First-principles data

tetragonal BaGa₂B₂ in I4/mmm was studied in MS2 (remark: doubtful: it includes the strain energy of another functional's geometry), where its formation enthalpy equals 0.30 eV/atom. Within DFT (PBEsol), AgCuTl2S4 in I-4 is found to have a formation enthalpy of -0.21 eV/atom. monoclinic InAuAlAs₃ in Cm was studied in PET-OMat-S (machine-learned potential), where its formation enthalpy equals -0.10 eV/atom. Within rev-vdW-DF2, monoclinic MgSn₂GeO₄ in Cm is found to have a formation enthalpy of -1.54 eV/atom.